{"compound": "cubic ZnO", "space_group": "F-43m", "system": "+3% biaxial strain parallel to (111)", "measured": "unstrained ZnO (wurtzite, P63mc): electron mass 0.28 m_e (isotropic)", "method": "LDA (VWN)", "conduction-band effective mass [m_0]": 0.11}
{"compound": "rhombohedral Li7VO6", "space_group": "R3", "method": "PBEsol", "remark": "doubtful", "conduction-band effective mass [m_0]": 2.07}
{"compound": "rutile MgF2", "space_group": "P42/mnm", "system": "uniaxial strain ∥ [110]: +1.6%", "method": "vdW-DF-C09", "conduction-band effective mass [m_0]": 0.52}
{"compound": "ScTeCl", "system": "2D sheet, uniaxial Δa/a0 = +2%, with a the shortest lattice vector", "method": "PBEsol", "conduction-band effective mass [m_0]": 0.84}
{"compound": "Al4PAs2Sb", "space_group": "Pm", "system": "+2.4% uniaxial strain along [001]", "method": "LDA", "conduction-band effective mass [m_0]": 0.25}
{"compound": "rhombohedral Ga3AlO6", "space_group": "R3", "method": "PBE", "conduction-band effective mass [m_0]": 0.28}
{"compound": "rhombohedral BaSr2P2O8", "space_group": "R-3m", "system": "+4.5% biaxial strain in (0001), no Poisson relaxation", "method": "RPBE", "conduction-band effective mass [m_0]": 0.43}
{"compound": "CdI2-type HfSe2", "system": "+3% biaxial strain parallel to (0001)", "method": "LDA", "remark": "doubtful: the gap is so narrow that the bands may be inverted", "conduction-band effective mass [m_0]": 0.51}